Pt$_{4}$S$_{5}$Te$_{3}$ [Pm] by rev-vdW-DF2 -> electronic DOS in a window of about ±0.4 eV centered on the Fermi energy 0.237 states/eV per atom
IrIn$_{2}$O$_{6}$ (001) surface [Pnnm], 8.7 Å film by optB88-vdW -> work function φ 5.25 eV
GaAl$_{3}$P$_{3}$As [Cm], silicon substituting for gallium (Si$_\text{Ga}$), 1 in 4 by DFT (LDA) -> calculated largest E$_{g}$ near the Fermi energy 1.362 eV, calculated energy gap between occupied and unoccupied states 0.000 eV
Ba$_{2}$PdAu$_{3}$Zn$_{4}$ [P$\bar{4}$m2], neutral antisite gold on the zinc sublattice (Au$_\text{Zn}$) (site 3 of 3), 30-atom cell by HSEsol -> electronic DOS in a window of about ±0.4 eV centered on the Fermi energy 0.374 states/eV per atom
Ga8S8TeSe3 [Pmm2] by CAM-B3LYP -> calculated bandgap energy 5.91 eV
La$_{2}$PtPd$_{2}$ (001) surface [Immm], 12.1 Å film by DFT-HSE06 -> electronic DOS in a window of about ±0.2 eV centered on the Fermi energy 0.570 states/eV per atom
VMo$_{2}$CrO$_{6}$ [R3], neutral vanadium vacancy (Vac$_\text{V}$), 40-atom cell by r²SCAN-L (remark: doubtful) -> net spin magnetic moment per cell 3 μ_B, max. atomic spin moment m$_{s}$ 2.479 μ_B
Ca$_{2}$MgO$_{3}$ (001) surface [Immm], 14.6 Å film by DFT-HSE06 -> calculated lowest direct band-gap energy E$_{dir}$ 3.114 eV
Cu$_{7}$GaAl$_{4}$ [P$\bar{1}$], neutral antisite gallium on the aluminum sublattice (Ga$_\text{Al}$) (next to 4 Al and 8 Cu), 24-atom cell by DFT-r2SCAN -> electronic DOS in a window of about ±0.4 eV centered on the Fermi energy 0.215 states/eV per atom
Sc$_{4}$RuPd$_{2}$Zn [C2/m] by DFT-HSE06 -> mean atomic volume 17.7 Å³ per atom
Ca3Au6Si5Ge [Fmm2] by DFT-PBEsol -> crystallographic density D$_{x}$ 8.862 g/cm³, mean NN distance 2.594 angstrom, lattice parameter a 6.148 angstrom, unit cell dimension b 18.35 angstrom, c-axis lattice parameter 10.06 angstrom, average distance between Ge and its 5 nearest neighbours 2.580 angstrom
Y$_{2}$ScN$_{3}$ [Immm] by MS-PBEl (remark: doubtful) -> conduction-band effective mass 0.20 mₑ